Within r²SCAN molecular dynamics, the recoil ejection of S from the surface of bare zinc-blende ZnS(110) (one trajectory with 7.819 eV imparted along the outward normal to S lying 0.01 Å below the uppermost atom and held to the surface by 3 S-Zn bonds, 1.22 nm² surface cell at 0 K) is found to have a force pulling the S back (at 105.14 fs) of 0.33 eV/Å.